| formula | symmetry | system | functional | remark | result |
|---|---|---|---|---|---|
| La2O6ScY | #156 | - | DFT-PBE | - | lowest Γ-point phonon frequency excluding acoustic modes (imaginary reported as negative) 52.34 1/cm; mean electronic dielectric constant ε∞ 4.874; static refractive index n(0) averaged over directions 2.208; birefringence n∥ − n⊥ relative to the optic axis -0.039 |
| LaO6Sc2Y | #8 | -1% biaxial strain in the (001) plane | DFT (LDA) | - | unit-cell edge length a 13.06 Å; b-axis length 3.388 Å; unit cell dimension c 6.399 Å; ρ_calc 5.468 g cm⁻³; mean NN distance 2.089 Å; smallest first-neighbour distance of scandium 1.985 Å |
| ordered MoSe1.5Te0.5 | #156 | -2.4% biaxial strain in the (0001) plane | GLLB-SC | doubtful | orientationally averaged effective hole mass (harmonic average) 0.937 mₑ |
| NbO4W | #65 | at 2 GPa | RPBE | - | volume per atom 11.7 Å^3/atom |